{"compound": "ordered W0.75Mo0.25Ta2", "space_group": "No. 71", "method": "AM05", "remark": "doubtful: it includes the strain energy of another functional's geometry", "mixing enthalpy with respect to Fm-3m WMo3 and Fm-3m WTa3 [meV/atom]": -41.21}